When a surface O atom (bonded to 2 Ta, and to Ti of the adsorbate; 2.6 Å below the adsorbate-free surface's top heavy atom) beside the adsorbed product of the step O-H* + Ti(NMe2)4 → O-Ti(NMe2)3* + HNMe2 on amorphous Ta2O5 surface with OH at an areal density of 4.7 nm⁻² (coverage 0.79 × 10¹⁴ cm⁻²) is calculated with r²SCAN ΔSCF on r²SCAN+rVV10 geometries (remark: its lab check passed, but had no case like this; one small patch, and a learned potential made the glass; the surface is metastable, as it has a lower form; the product may have lower forms), the core-level O 1s binding energy (from the vacuum level of the adsorbate-free surface, calibrated to one measured line) is 535.37 eV, the core-level O 1s binding-energy shift (relative to the substrate's own line) is 0.14 eV, the initial-state part of the O 1s shift (relative to the substrate's own line) is 0.16 eV and the final-state (screening) part of the O 1s shift (relative to the substrate's own line) is -0.02 eV. We ran harmonic transition-state theory on rev-vdW-DF2 on cyclo[C(C(C)(CH3))CHCC(CH2)CHCH]_ad → cyclo[C(C(C)(CH3))CCC(CH2)CHCH]_ad + H_ad on the (0001) surface of Ru (remark: this method missed its lab check on barriers) and found that its log10 of the forward rate constant in s⁻¹ (200 °C) is 4.5, its log10 of the forward rate constant in s⁻¹ (300 °C) is 6.2, its log10 of the forward rate constant in s⁻¹ (400 °C) is 7.3 and its log10 of the backward rate constant in s⁻¹ (300 °C, per site at unit coverages) is 7.5. We ran r²SCAN+rVV10 with spin–orbit coupling on interstitial Se inside the layer in free-standing monolayer WSe2 (2H) under 2% biaxial compression (remark: the same atoms are lower as another defect; such values missed their lab check) and found that its transition level above valence band (+2/+1) is -0.48 eV, its transition level below conduction band (+2/+1) is 1.90 eV, its transition level relative to the vacuum level (+2/+1) is -5.50 eV, its transition level above valence band (+1/0) is 0.40 eV, its transition level below conduction band (+1/0) is 1.02 eV and its transition level relative to the vacuum level (+1/0) is -4.62 eV. We ran r²SCAN on r²SCAN+rVV10 geometries on a Co atom (bonded to 7 C, and to 3 Mo of the surface) of intact adsorbed CoCp(CO)2 on bare Mo(110) (coverage 0.89 per nm²) and found that its Bader charge of Co (ground state) is 0.44 e, its Bader charge of Co (with the core hole, counting its charge) is 0.34 e and its adsorbate's gain of Bader electrons with the core hole (which overstates the charge transfer) is 0.99. When the gas-phase dissociation Ta(allyl)Cl4⁺ (rearranged) → TaCl4⁺ + allyl is calculated with ωB97M-V//ωB97X-D3(BJ) (remark: not checked against measurements), the dissociation energy at 0 K is 0.69 eV. When a H adatom on Cu(111) is calculated with r²SCAN+rVV10, the distance to the nearest Cu atom (at the easiest hop's saddle) is 1.65 Å, the height above the clean surface's outermost atom (at the easiest hop's saddle) is 1.11 Å, the Bader charge (at the easiest hop's saddle) is -0.27 e and the magnitude of its Hirshfeld spin moment (at the easiest hop's saddle) is 0.00 μB. We ran r²SCAN ΔSCF on r²SCAN+rVV10 geometries on an In atom (bonded to 6 O) of gaseous tris(acetylacetonato)indium (In(acac)3) (free gas-phase molecule) (remark: its lab check passed, but lacked some of these elements; its calibration, in a metal, may not carry over) and found that its core-level In 3d5/2 binding energy (from the vacuum level, calibrated to one measured line) is 449.78 eV. We ran r2SCAN on an O atom (neighbours Ga at 1.87 Å (which has 3 O), Zn at 1.94 Å (4 O), Zn at 1.95 Å (3 O); 2.6 Å from the defect) at an O vacancy holding one H (charge 0; as H on metal; the missing O was bonded to 2 Ga and 1 Zn; nearest metals Zn at 1.9 Å, Ga at 2.0 Å, Ga at 2.0 Å, Zn at 2.5 Å and Ga at 3.3 Å) in amorphous gallium zinc oxide with an atomic Ga:Zn ratio of 1:2 (remark: not checked against measurements; a learned potential made the glass; it may ionize in a larger cell; this form is never the stable one in HSE06) and found that its isotropic ¹⁷O hyperfine coupling is -44.6 MHz, its principal ¹⁷O hyperfine value (smallest in size) is -33.8 MHz, its principal ¹⁷O hyperfine value (middle in size) is -34.2 MHz and its principal ¹⁷O hyperfine value (largest in size) is -65.8 MHz. We ran r²SCAN with HSE06 band edges on K_Y in cubic Y2O3 [Ia-3] (site 8a, first shell 6 × O at 2.28 Å on average, μi = μi(elemental)) (remark: not checked against measurements) and found that its formation energy with Fermi level in mid gap is 6.94 eV and its most stable charge with Fermi level in mid gap is -2 e. We ran r²SCAN-D4//ωB97X-D3(BJ) on the gas-phase ligand exchange Nb(CH3O)5 + AlH3 → NbH(CH3O)4 + AlH2(CH3O) (remark: not checked against measurements) and found that its reaction enthalpy at 298 K is -15.3 kJ/mol. When C on Al's site in rhombohedral LaAlO3 [R-3c] (with the pure elements as reservoirs) is calculated with r²SCAN with HSE06 band edges (remark: not checked against measurements), the formation energy with Fermi level in mid gap is 8.38 eV and the most stable charge with Fermi level in mid gap is 1 e. When Si(ads) on Rh(211) predosed with Si to 20.6 atoms per nm² (simulation cell of 1.07 nm² in the surface plane) is calculated with optB88-vdW//rev-vdW-DF2 (remark: the same calculation in rev-vdW-DF2 missed its lab check on clean surfaces; the surface itself rearranges; the layer rearranges into a lower form than its reference; an adsorbed state may be short-lived; the layer has a lower arrangement that the search missed), the formation energy (against SiH4(g) and H2(g)) is 0.14 eV and the change in adsorption energy from the clean surface (positive if weaker) is 2.43 eV. We ran a collision-limit estimate on ωB97M-V//PBE0-D3(BJ) on the gas-phase reaction Cd(OMe)2 → Cd(OMe) + OMe (remark: not checked against measurements) and found that its log10 of an upper bound on the high-pressure rate constant in s⁻¹ (200 °C) is -11.4, its log10 of an upper bound on the high-pressure rate constant in s⁻¹ (300 °C) is -6.2 and its log10 of an upper bound on the high-pressure rate constant in s⁻¹ (400 °C) is -2.5. We ran PBEsol on r²SCAN geometries on an additional zinc atom in the amorphous WN matrix (relaxed from the largest voids, site-averaged) (remark: not checked against measurements; a learned potential made the glass; the glass settled further at some sites) and found that its solution energy (against bulk Zn) is 0.75 eV. We ran r²SCAN+rVV10 on MoF6 adsorbed on hydroxylated rutile SnO2(110), with 4.7 terminal OH and 4.7 bridging OH per nm² (coverage 0.78 per nm², intact) and found that its deformation energy of the surface is 0.97 eV, its deformation energy of the adsorbate is 1.69 eV, its interaction energy of the deformed adsorbate and surface is -3.29 eV and its nonlocal dispersion term of the adsorption energy is -0.35 eV. When an Al atom (bonded to 8 Ti at 2.66 to 2.78 Å and 1 La at 3.31 Å; bonded to the added La; 0.4 Å into the electrode from the electrode's outer plane) at La on Hf's site (2.8 Å into the monoclinic HfO2(001) from the electrode's outer plane) in a stack of monoclinic HfO2(001) between Ti3AlC(001) electrodes is calculated with r²SCAN ΔSCF (remark: atoms' shifts narrowly missed their lab check; one small model of the interface; the stack's own moments are left out; the frozen core made Al's shifts 12% off in test molecules), the core-level Al 2p binding-energy shift (relative to the same atom without the defect) is -0.15 eV. When one H atom captured by the V monovacancy in V2N [P-31m] (H coordination: 5 V + 2 N) is calculated with r²SCAN+rVV10 on rescaled r²SCAN geometries (remark: not checked against measurements), the binding energy of interstitial H to the vacancy (positive if they attract, without zero-point energy) is 0.19 eV and the binding energy of interstitial H to the vacancy (positive if they attract, with zero-point energy from r2SCAN) is 0.18 eV. We ran PBEsol on the band of the scissor of NH2 bonded to Hf and N (one mode per cell) at the reacting site after the step O-HfCl3* + N2H4 → O-HfCl2(NHNH2)* + HCl (earlier: HfCl4 binds at O-H and loses Cl as HCl) on (101) surface of α-cristobalite SiO2 with 4.9 Q³ silanols/nm² (lateral cell size 1.6 nm²) (remark: such values missed their lab check in r2SCAN+rVV10; the product may have lower forms) and found that its harmonic wavenumber is 1566 cm-1. When an ordered monolayer of the thiol C2H6S (R-SH → RS* + H*, R = ethyl, H* on a surface anion) on bare monoclinic ZrO2(-111) is calculated with BEEF-vdW on rev-vdW-DF2 geometries (remark: this kind of calculation missed its lab check; at one density or more, protons moved, so the layer isn't quite the equation's product), the packing density with the lowest energy per molecule (out of 2.25 and 4.51) is 2.25 molecules/nm². We ran HSE06 on a substitutional nitrogen impurity (N_O) in amorphous In-Ga-Zn-O of composition In:Ga:Zn = 1:2:1 (at an O position whose bonds measured 1.82 and 1.90 Å to Ga and 2.20 Å to In before the defect was introduced) (remark: a learned potential made the glass; not checked against measurements, and a related check on crystals missed; the RPA puts such levels lower in energy; one site in one model) and found that its transition level below conduction band (+1/-1) is 1.02 eV. We ran r2SCAN on an O atom (bonded to 3 In and 1 Ga; 3.30 Å from the defect) at interstitial H (charge +1; as a hydroxyl; nearest metals Ga at 2.3 Å, Ga at 2.3 Å, Ga at 2.5 Å, Ga at 2.9 Å and In at 3.2 Å) in amorphous indium gallium oxide with an atomic In:Ga ratio of 1:1 (remark: not checked against measurements; a learned potential made the glass; without the cell's charged background, about 0.2 eV higher per unit of positive charge; with the core hole its sign may differ) and found that its initial-state O 1s binding-energy shift (relative to its element's mean in the defect-free film) is -0.21 eV and its initial-state O 1s binding-energy shift (relative to the same atom without the defect) is 0.46 eV. We ran r²SCAN + T-matrix and Boltzmann transport on Re_Al in wurtzite AlN [P63mc] (with 1 × 10²⁰ cm⁻³ of charge-neutral defects) (remark: this method missed its lab check) and found that its lattice thermal conductivity at 300 K (perpendicular to c) is 98.2 W/(m K) and its lattice thermal conductivity at 300 K (along c) is 104 W/(m K). We ran r²SCAN+rVV10 on 1T-HfSe2 monolayer, free-standing, with adjacent upper-face and lower-face Se vacancies at minimum separation and one V atom (as adsorbed, periodic sheet model with 46 atoms) (remark: the spin state depends on the k-mesh) and found that its highest filled level relative to the vacuum (on the atom's side) is -4.73 eV and its lowest empty level relative to the vacuum (on the atom's side) is -4.59 eV. When the gas-phase ion-pair formation e⁻ + SiEtCl → SiEt⁺ + Cl⁻ + e⁻ is calculated with B2GP-PLYP-D3(BJ)//ωB97X-D3(BJ) (remark: not checked against measurements), the thermochemical threshold energy at 0 K is 7.75 eV.